Computed values

the reaction Ir(cyclo[CCH2CH2CHCHCH2CH2CH])(EtCp)* → Ir(EtCp)* + cyclo[CCH2CH2CHCHCH2CH2CH]* on Ir(111); harmonic transition-state theory on optB88-vdW//rev-vdW-DF2 (remark: the same calculation in rev-vdW-DF2 missed its lab check on barriers; no saddle was found on the path); log10(k1/s⁻¹), forward step, T = 200 °C 0.7; log10(k1/s⁻¹), forward step, T = 300 °C 3.1; log10(k1/s⁻¹), forward step, T = 400 °C 4.9; log10 of the site-normalized backward rate constant in s⁻¹ at unit coverages, 300 °C 1.6
the reaction CNCO* → CN* + CO* on Ru(10-15); harmonic transition-state theory on optB88-vdW//rev-vdW-DF2 (remark: the same calculation in rev-vdW-DF2 missed its lab check on barriers; no saddle was found on the path); log10(k1/s⁻¹), forward step, T = 200 °C 13.0; log10(k1/s⁻¹), forward step, T = 300 °C 13.1; log10(k1/s⁻¹), forward step, T = 400 °C 13.1; log10 of the site-normalized backward rate constant in s⁻¹ at unit coverages, 300 °C -0.2
Al(CH3CH(CH2)CH3)* decomposition to Al* and CH3CH(CH2)CH3* on aluminum-terminated Al3Ti(110); harmonic transition-state theory on r2SCAN+rVV10//rev-vdW-DF2 (remark: the same calculation in rev-vdW-DF2 missed its lab check on barriers); log10(k1/s⁻¹), forward step, T = 200 °C -0.3; log10(k1/s⁻¹), forward step, T = 300 °C 1.9; log10(k1/s⁻¹), forward step, T = 400 °C 3.6; log10 of the site-normalized backward rate constant in s⁻¹ at unit coverages, 300 °C 7.2
reaction Mo(Cp)* + H* → Mo* + CpH* on Mo(110); harmonic transition-state theory on RPBE//rev-vdW-DF2 (remark: the saddle is only one stage's, and another may be higher; the barrier may be far too high, as the path may not begin at the reactant's lowest pose; DFT didn't follow the whole path); log10 of the forward rate coefficient in s⁻¹ per surface site at 200 °C, for unit coverages of the reactants 2.8; log10 of the forward rate coefficient in s⁻¹ per surface site at 300 °C, for unit coverages of the reactants 4.5; log10 of the forward rate coefficient in s⁻¹ per surface site at 400 °C, for unit coverages of the reactants 5.7; log10 of the site-normalized backward rate constant in s⁻¹ at unit coverages, 300 °C 10.3
dissociation of adsorbed cyclo[CH(SiH3)CHCHCHCH] into adsorbed Cp and adsorbed SiH3 on Ru/Si-terminated CsCl-type RuSi(110); harmonic transition-state theory on r2SCAN+rVV10//rev-vdW-DF2 (remark: the same calculation in rev-vdW-DF2 missed its lab check on barriers; it probably has a faster way to split); log10(k1/s⁻¹), forward step, T = 200 °C 3.5; log10(k1/s⁻¹), forward step, T = 300 °C 5.4; log10(k1/s⁻¹), forward step, T = 400 °C 6.8; log10 of the site-normalized backward rate constant in s⁻¹ at unit coverages, 300 °C 7.4; log10 of the reactive sticking probability at 300 °C 0.0
reaction SiH3SiH2SiH2* → SiH2SiH2* + SiH3* on Si/Ti-terminated C54-TiSi2(131) (axes a < b < c); harmonic transition-state theory on optB88-vdW//rev-vdW-DF2 (remark: the same calculation in rev-vdW-DF2 missed its lab check on barriers; a bond is so stretched that an adsorbate may be little more than its pieces; the path may not begin at the reactant's pose); log10(k1/s⁻¹), forward step, T = 200 °C 7.9; log10(k1/s⁻¹), forward step, T = 300 °C 8.8; log10(k1/s⁻¹), forward step, T = 400 °C 9.4
SiICH2CHCH2* → SiCH2CHCH2* + I* on Co/Si-terminated CoSi(100); harmonic transition-state theory on RPBE//rev-vdW-DF2; log10(k1/s⁻¹), forward step, T = 200 °C 7.8; log10(k1/s⁻¹), forward step, T = 300 °C 8.6; log10(k1/s⁻¹), forward step, T = 400 °C 9.1; log10 of the site-normalized backward rate constant in s⁻¹ at unit coverages, 300 °C 10.1
the reaction P2* → 2 P* on Si-terminated PtSi(011) (axes b < a < c); harmonic transition-state theory on r2SCAN+rVV10//rev-vdW-DF2 (remark: the same calculation in rev-vdW-DF2 missed its lab check on barriers); log10(k1/s⁻¹), forward step, T = 200 °C 3.7; log10(k1/s⁻¹), forward step, T = 300 °C 5.4; log10(k1/s⁻¹), forward step, T = 400 °C 6.5; log10 of the site-normalized backward rate constant in s⁻¹ at unit coverages, 300 °C 12.5
reaction Rh(acac)(CO)2* + O* → Rh(acac)(CO)* + CO2* on Rh(211), acac: acetylacetonate; harmonic transition-state theory on optB88-vdW//rev-vdW-DF2 (remark: the same calculation in rev-vdW-DF2 missed its lab check on barriers; the path may rise further; only an estimate, as no saddle converged); log10 of the forward rate coefficient in s⁻¹ per surface site at 200 °C, for unit coverages of the reactants -8.9; log10 of the forward rate coefficient in s⁻¹ per surface site at 300 °C, for unit coverages of the reactants -5.2; log10 of the forward rate coefficient in s⁻¹ per surface site at 400 °C, for unit coverages of the reactants -2.6; log10 of the site-normalized backward rate constant in s⁻¹ at unit coverages, 300 °C -0.5
reaction Mo((CH3)3CN)2(N(CH3)2)2* → Mo((CH3)3CN)2(CH3NCH2)(N(CH3)2)* + H* on Mo/N-terminated β-Mo2N(001); harmonic transition-state theory on RPBE//rev-vdW-DF2 (remark: the program warned about an electronic state); log10(k1/s⁻¹), forward step, T = 200 °C 3.6; log10(k1/s⁻¹), forward step, T = 300 °C 5.2; log10(k1/s⁻¹), forward step, T = 400 °C 6.3; log10 of the site-normalized backward rate constant in s⁻¹ at unit coverages, 300 °C 5.0; log10 of the reactive sticking probability at 300 °C -12.2
the reaction Al(N(CH3)2)3* + ScCp2Cl* → Al(N(CH3)2)3Cl* + ScCp2* on Al/Sc-terminated Al3Sc(111); harmonic transition-state theory on rev-vdW-DF2 (remark: this method missed its lab check on barriers); log10 of the forward rate coefficient in s⁻¹ per surface site at 200 °C, for unit coverages of the reactants -2.0; log10 of the forward rate coefficient in s⁻¹ per surface site at 300 °C, for unit coverages of the reactants 0.2; log10 of the forward rate coefficient in s⁻¹ per surface site at 400 °C, for unit coverages of the reactants 1.8; log10 of the site-normalized backward rate constant in s⁻¹ at unit coverages, 300 °C 3.2
the reaction cyclo[CH2CH2CH2CH2CH2CH2CH2CH]* → cyclo[CH2CH2CH2CH2CH2CH2CHCH]* + H* on Cu(111); harmonic transition-state theory on r2SCAN+rVV10//rev-vdW-DF2 (remark: the same calculation in rev-vdW-DF2 missed its lab check on barriers); log10(k1/s⁻¹), forward step, T = 200 °C 9.1; log10(k1/s⁻¹), forward step, T = 300 °C 9.8; log10(k1/s⁻¹), forward step, T = 400 °C 10.4; log10 of the site-normalized backward rate constant in s⁻¹ at unit coverages, 300 °C 5.5